- cubic MgHfZn2 in Fm-3m, no. 225, on the lattice of MgTiZn2: DFT-PBEsol density of electronic states g(E) within roughly 0.2 eV on either side of the Fermi level 0.261 states/eV per atom, average electron speed at the Fermi level 6.263 10⁵ m/s, direction-averaged Drude plasma frequency 4.479 eV, ρ × λ (directional average) 17.91 10⁻¹⁶ Ω m²
- YMnPb in P63/mmc, on the lattice of ScMnPb: rev-vdW-DF2 density of electronic states g(E) within roughly 0.2 eV on either side of the Fermi level 0.836 states/eV per atom, spin polarization P close to the Fermi level -53.00 %, maximum local spin moment 3.096 Bohr magnetons
- SrCuGe3 in I4mm, on the lattice of SrPtGe3: SOGGA density of electronic states g(E) within roughly 0.2 eV on either side of the Fermi level 0.243 states/eV per atom
- orthorhombic LiTiZnGa in Pmmm, no. 47: AM05 density of electronic states g(E) within roughly 0.2 eV on either side of the Fermi level 0.512 states/eV per atom, average electron speed at the Fermi level 4.050 10⁵ m/s
- LuAl2Si2 in P-3m1, +0.8% biaxial strain in the (0001) plane: DFT (LDA) density of electronic states g(E) within roughly 0.2 eV on either side of the Fermi level 0.299 states/eV per atom
- tetragonal Ti2TaNi in P4/mmm, no. 123, on the lattice of Ti2MoNi: WC density of electronic states g(E) within roughly 0.2 eV on either side of the Fermi level 1.126 states/eV per atom, average electron speed at the Fermi level 3.368 10⁵ m/s
- V3Ir5 in Amm2: r2SCAN+D3(BJ) density of electronic states g(E) within roughly 0.2 eV on either side of the Fermi level 0.739 states/eV per atom
- rhombohedral CaIrGaAl in R3m, no. 160: DFT (LDA) density of electronic states g(E) within roughly 0.2 eV on either side of the Fermi level 0.395 states/eV per atom, average electron speed at the Fermi level 5.474 10⁵ m/s
- rhombohedral Sc2SiS in R-3m, no. 166: DFT-PBEsol density of electronic states g(E) within roughly 0.2 eV on either side of the Fermi level 0.366 states/eV per atom, average electron speed at the Fermi level 3.944 10⁵ m/s, polycrystalline shear modulus in the Voigt-Reuss-Hill approximation 37.97 GPa, E_Hill 99.92 GPa, c11 121.5 GPa, c12 70.93 GPa
- Sr2Ga3Ge in Pmm2: DFT-PBEsol density of electronic states g(E) within roughly 0.2 eV on either side of the Fermi level 0.331 states/eV per atom, polycrystalline shear modulus in the Voigt-Reuss-Hill approximation 40.56 GPa, E_Hill 95.71 GPa, direction-averaged Drude plasma frequency 3.208 eV, ρ × λ (directional average) 26.16 10⁻¹⁶ Ω m², Poisson's ratio (Voigt–Reuss–Hill average) 0.180
- BaMgIn3 in I-4m2, +1% biaxial strain in the (001) plane: DFT-PBEsol density of electronic states g(E) within roughly 0.2 eV on either side of the Fermi level 0.343 states/eV per atom, strain energy E_s 1.364 meV per atom, average in-plane stress (tensile positive) 0.689 GPa
- monoclinic Al2In2PAs3 in C2/m, no. 12, +3.6% biaxial strain in the (001) plane: DFT-PBEsol density of electronic states g(E) within roughly 0.2 eV on either side of the Fermi level 0.411 states/eV per atom, strain energy E_s 21.17 meV per atom, average in-plane stress (tensile positive) 4.594 GPa
- rhombohedral Nb2GaAl3 in R-3m, no. 166, at 6 GPa: BEEF-vdW density of electronic states g(E) within roughly 0.2 eV on either side of the Fermi level 0.569 states/eV per atom
- tetragonal TiRu4 in I4/m, no. 87: LAK density of electronic states g(E) within roughly 0.2 eV on either side of the Fermi level 1.095 states/eV per atom
- trigonal WV2SiC4 in P3m1, no. 156: DFT-PBEsol density of electronic states g(E) within roughly 0.2 eV on either side of the Fermi level 0.584 states/eV per atom, polycrystalline shear modulus in the Voigt-Reuss-Hill approximation 75.45 GPa, E_Hill 203.8 GPa, c11 332.0 GPa, c12 158.0 GPa, c13 175.4 GPa
- TaSi in P213: DFT-HSE06 density of electronic states g(E) within roughly 0.2 eV on either side of the Fermi level 0.236 states/eV per atom
- tetragonal Ru2Al3 in I4/mmm, no. 139, +2% uniaxial strain along [100], other dimensions held: DFT-PBEsol density of electronic states g(E) within roughly 0.2 eV on either side of the Fermi level 0.279 states/eV per atom, strain energy E_s 5.442 meV per atom, uniaxial stress (tension positive) 6.366 GPa
- rhombohedral PdPtBr6 in R-3, no. 148, on the lattice of NiPtBr6: DFT-r2SCAN (remark: doubtful: a missing or small moment may come from starting with too little spin, or none) density of electronic states g(E) within roughly 0.2 eV on either side of the Fermi level 0.764 states/eV per atom
- hexagonal CdTi5 in P-6m2, no. 187, at 10 GPa: DFT (LDA) density of electronic states g(E) within roughly 0.2 eV on either side of the Fermi level 0.911 states/eV per atom
- Hf2Ge in I4/mcm: r2SCAN+SOC density of electronic states g(E) within roughly 0.2 eV on either side of the Fermi level 0.326 states/eV per atom
- orthorhombic BaSnZnSb2 in Cmc2_1, no. 36, at 3 GPa: DFT-PBEsol density of electronic states g(E) within roughly 0.2 eV on either side of the Fermi level 0.242 states/eV per atom
- inverse perovskite Sc3InN, -3% uniaxial strain along [111], other dimensions held: WC density of electronic states g(E) within roughly 0.2 eV on either side of the Fermi level 0.459 states/eV per atom
- tetragonal Zr5Co in P4/mmm, no. 123: DFT-PBEsol density of electronic states g(E) within roughly 0.2 eV on either side of the Fermi level 1.088 states/eV per atom
- hexagonal Zr4Al3 in P6/mmm, no. 191: DFT-PBEsol density of electronic states g(E) within roughly 0.2 eV on either side of the Fermi level 0.591 states/eV per atom